formula	space group	method	Hill-averaged shear modulus GH [GPa]	E_VRH [GPa]
S5SeSn3	Cm	PET-MAD-S 1.6+D3(BJ) (machine-learned potential)	21.54	54.56